At the HSE06 on r2SCAN geometries level, an O atom (bonded to 2 In, 1 Ga and 1 Zn at 1.89 to 2.25 Å) in InGaZnO$_4$ (amorphous) (non-defective cell, melt-quench realization 4) (remark: such values missed their lab check; a learned potential made the glass) shows a NQCC C_Q for ¹⁷O of 2.74 MHz.

According to LAK on r2SCAN geometries, an O atom (bonded to 1 In, 1 Ga and 2 Zn at 1.91 to 2.25 Å) in amorphous In-Ga-Zn-O (In:Ga:Zn = 1:1:2) (non-defective cell, melt-quench realization 1) (remark: such values missed their lab check; a learned potential made the glass; the sign means little, as η is near 1) has a NQCC C_Q for ¹⁷O of 1.53 MHz.

At the LAK on r2SCAN geometries level, an O atom (of a hydroxyl; neighbours Zn at 2.04 Å (which has 4 O), In at 2.14 Å (6 O), Ga at 2.18 Å (5 O); H at 1.022 Å; 1.02 Å from the defect) at interstitial H (charge +1; as a hydroxyl; nearest metals Zn at 2.4 Å, Ga at 2.5 Å, In at 2.6 Å, In at 2.7 Å and In at 2.7 Å) in amorphous In-Ga-Zn-O (In:Ga:Zn = 2:1:1) (remark: such values missed their lab check; a learned potential made the glass) shows a NQCC C_Q for ¹⁷O of -3.23 MHz and a quadrupolar asymmetry parameter η$_Q$ of 0.26.

According to LAK on r2SCAN geometries, an O atom (bonded to 3 In and 1 Ga; 2.93 Å from the defect) at interstitial H (charge -1; as a hydroxyl; nearest metals In at 2.6 Å, Ga at 2.8 Å, Ga at 2.8 Å, In at 2.9 Å and Ga at 3.0 Å) in amorphous indium gallium oxide with an atomic In:Ga ratio of 3:1 (remark: such values missed their lab check; a learned potential made the glass; it may ionize in a larger cell; metals trap two of the electrons, and in HSE06 such forms are almost never as stable as charge +1) has a NQCC C_Q for ¹⁷O of 2.15 MHz.